Computed values

According to transition-state theory on rev-vdW-DF2//r2SCAN+rVV10, the reaction O-H* + O-SbCl2* → (O)2SbCl* + HCl (later ligand exchange; following O-H* + SbCl3 → O-SbCl2* + HCl; the grafted Sb is bonded to one O of the surface) on amorphous SiO2 with 4.1 OH per nm² (1.45 nm² cell) (remark: r2SCAN+rVV10 missed its lab check on barriers; one patch of a glass that a learned potential made; this method's largest rise lies between other states) has a log10 of the rate constant in s⁻¹ at 100 °C of 1.4, a log10 of the rate constant in s⁻¹ at 200 °C of 3.6, a log10 of the rate constant in s⁻¹ at 300 °C of 5.1 and a log10 of the rate constant in s⁻¹ at 400 °C of 6.1.